Simulation summary

At the r²SCAN level, amorphous Si54La35Ti11 oxide (remark: a learned potential made the glass) shows a static relative permittivity ε_r of 12.3.
At the r²SCAN level, amorphous Si0.8Mg0.2O1.377N0.282 (remark: a learned potential made the glass) shows a static relative permittivity ε_r of 5.73.
According to r2SCAN+rVV10, amorphous Ge25Sb20Te41Se14 (remark: a learned potential made the glass) has a mass per unit volume of 5.508 g/cm^3, an elastic modulus (E) of 23.9 GPa, a ⟨CN⟩ of 2.79, an average bond length d_avg of 2.725 angstrom and a ΔE_form of -0.0137 eV per atom.
According to r²SCAN, amorphous (SiO2)0.701(Al2O3)0.169(La2O3)0.13 (remark: a learned potential made the glass) has a static relative permittivity ε_r of 7.75.
At the a learned potential level, Ta2O5-Al2O3-La2O3 glass (molar ratio 37:35:28) shows a density (d) of 6.122 g/cm^3, an atomic number density ρ_0 of 72.87 atoms/nm³ and an average cation coordination of 5.825.
At the r2SCAN with HSE06's shift level, amorphous (HfO2)0.71(Al2O3)0.29 (remark: a learned potential made the glass) shows a computed optical band gap E_g from the Tauc plot of 5.68 eV and a refractive index n at λ = 633 nm of 1.950.
According to r2SCAN+rVV10, amorphous Si25Sb15Se60 (remark: a learned potential made the glass) has a mass per unit volume of 3.839 g/cm^3, an elastic modulus (E) of 15.1 GPa, a ⟨CN⟩ of 2.67, an average bond length d_avg of 2.402 angstrom and a ΔE_form of -0.318 eV per atom.
According to r2SCAN with HSE06's shift, amorphous Hf78Si17Al5 oxide (remark: a learned potential made the glass) has a computed optical band gap E_g from the Tauc plot of 5.65 eV and a refractive index n at λ = 633 nm of 1.993.
According to r2SCAN+rVV10, amorphous (B2O3)0.449(SiO2)0.319(GeO2)0.232 (remark: a learned potential made the glass) has a mass per unit volume of 2.254 g/cm^3, an elastic modulus (E) of 31.7 GPa, an average cation CN of 3.38, an average bond length d_avg of 1.505 angstrom and a ΔE_form of -2.48 eV per atom.
According to r2SCAN with HSE06's shift, amorphous (Bi2O3)0.493(PbO)0.507 (remark: a learned potential made the glass) has a computed optical band gap E_g from the Tauc plot of 2.83 eV and a refractive index n at λ = 633 nm of 2.329.
At the a learned potential level, amorphous As24Si20Se56 shows a density (d) of 3.507 g/cm^3, an atomic number density ρ_0 of 31.14 atoms/nm³ and a ⟨r⟩ of 2.643.
At the r2SCAN with HSE06's shift level, amorphous Si89Y6Al5 oxynitride with 30% N (remark: a learned potential made the glass) shows a computed optical band gap E_g from the Tauc plot of 5.27 eV and a refractive index n at λ = 633 nm of 1.689.
According to r2SCAN with HSE06's shift, amorphous Si0.72Al0.22Zr0.06O0.436N0.97 (remark: a learned potential made the glass) has a computed optical band gap E_g from the Tauc plot of 3.86 eV and a refractive index n at λ = 633 nm of 1.972.
According to r2SCAN+rVV10, amorphous (TiO2)0.919(Nb2O5)0.081 (remark: a learned potential made the glass) has a mass per unit volume of 4.113 g/cm^3, an elastic modulus (E) of 123 GPa, an average cation CN of 5.69, an average bond length d_avg of 1.948 angstrom and a ΔE_form of -3.21 eV per atom.
According to r2SCAN with HSE06's shift, amorphous Si0.5Al0.36Ca0.14O0.672N0.672 (remark: a learned potential made the glass) has a computed optical band gap E_g from the Tauc plot of 4.89 eV and a refractive index n at λ = 633 nm of 1.824.
At the r2SCAN with HSE06's shift level, amorphous Ge24As46Te30 (remark: a learned potential made the glass; this method failed a lab check: Tauc gap, between like materials) shows a computed optical band gap E_g from the Tauc plot of 0.701 eV.
At the r²SCAN level, amorphous (SiO2)0.52(Al2O3)0.254(MgO)0.226 (remark: a learned potential made the glass) shows a computed bandgap with tail states of 4.24 eV.
At the r2SCAN with HSE06's shift level, amorphous (ZrO2)0.5(WO3)0.29(HfO2)0.12(TeO2)0.09 (remark: a learned potential made the glass) shows a computed optical band gap E_g from the Tauc plot of 4.33 eV and a refractive index n at λ = 633 nm of 2.010.
At the r²SCAN level, Zr50Al19Si31 glass (remark: a learned potential made the glass) shows a mass per unit volume of 5.213 g/cm^3, a ⟨CN⟩ of 11.6, an average bond length d_avg of 2.971 angstrom and a ΔE_form of -0.551 eV per atom.
At the r2SCAN+D3 level, amorphous Ge11.5As24Se36.8S27.7 (remark: a learned potential made the glass) shows an energy of formation per atom of -0.114 eV per atom.
At the r²SCAN level, amorphous Ag18Si25S57 (remark: a learned potential made the glass) shows a static relative permittivity ε_r of 9.13.
At the r²SCAN level, amorphous (SiO2)0.718(K2O)0.192(Na2O)0.09 (remark: a learned potential made the glass) shows a static relative permittivity ε_r of 6.02.
At the r2SCAN with HSE06's shift level, amorphous Si0.75Y0.25O0.938N0.625 (remark: a learned potential made the glass) shows a computed optical band gap E_g from the Tauc plot of 4.82 eV and a refractive index n at λ = 633 nm of 1.830.
According to r²SCAN, Fe44Co35B21 glass (remark: a learned potential made the glass) has a mass per unit volume of 7.745 g/cm^3, a ⟨CN⟩ of 12.2, an average bond length d_avg of 2.443 angstrom and a ΔE_form of -0.00117 eV per atom.